crystal  case  theory  remark  total electron impact ionisation cross-section at 70 eV [Å²]  total electron impact ionisation cross-section at 100 eV [Å²]  total electron impact ionisation cross-section at 200 eV [Å²]  total electron impact ionisation cross-section at 500 eV [Å²]  total electron impact ionisation cross-section at 1000 eV [Å²]
gaseous PtH  name: platinum monohydride  binary-encounter-Bethe (BEB) theory on G0W0 levels//ωB97X-D3(BJ)  not checked against measurements  8.52  8.18  6.49  3.85  2.34
gaseous RuCpCl(CO)2  name: dicarbonylchloro(cyclopentadienyl)ruthenium  binary-encounter-Bethe (BEB) theory on G0W0 levels//ωB97X-D3(BJ)  not checked against measurements  27.0  26.5  21.4  12.8  7.78
gaseous AlH(NCO)  name: hydrido(isocyanato)aluminium  binary-encounter-Bethe (BEB) theory on G0W0 levels//ωB97X-D3(BJ)  not checked against measurements  8.22  7.99  6.37  3.77  2.30
gaseous Ti(OtBu)4  name: tetrakis(tert-butoxo)titanium  binary-encounter-Bethe (BEB) theory on Hartree-Fock orbitals with an ωB97M-V threshold  not checked against measurements  49.2  48.9  39.8  23.8  14.5